Computed values

Calculations on ZrIrBi [F-43m] with PET-OMAD-S (machine-learned potential) yield an aggregate compressional wave velocity VP of 3.886 km/s, a transverse sound velocity vt of the polycrystalline aggregate of 1.843 km/s and a θD from elastic constants of 220.6 K.

Calculations on Ca2CuB [R3m] with DFT (PBEsol) yield a D(E) averaged from about 0.2 eV below to about 0.2 eV above EF of 0.709 states/eV per atom, a G_VRH of 12.54 GPa, a Young's modulus (Voigt–Reuss–Hill average) of 33.24 GPa, a C11 of 69.63 GPa, a C12 of 25.36 GPa and a C13 of 14.20 GPa.

With LDA+U, we obtain for MgZnHgCl6 [Cm] an average volume per atom of 21.7 Å3/atom.

With PET-OMat-S+D3(BJ) (machine-learned potential), we obtain for Mg₄ZnO₅ [I4/mmm, #139] a B0 of 166 GPa.

Calculations on NbZrCN [R3m, #160] (at the lattice parameters of VZrCN) with PET-OMat-S (machine-learned potential) yield a lowest Γ-point phonon frequency excluding acoustic modes (imaginary reported as negative) of 187.5 1/cm.

With HSE06 hybrid DFT, we obtain for Y₃Ag₂AuCu₃In₃ [Imm2, #44] a computed E_gap of 0.00 eV.

With r2SCAN meta-GGA, we obtain for AuF [I4₁/amd, #141] (remark: doubtful) a mean NN distance of 2.072 Å, a unit-cell parameter c of 7.219 Å and a mean bond length between the F site and its 2 nearest neighbours of 2.072 Å.

With HSE06+D3(BJ), we obtain for Ti₂ZrS₄Se₂ [P3m1, #156] ((0001) biaxial strain, ε = -1%) (remark: doubtful) a computed smallest direct gap of 0.599 eV.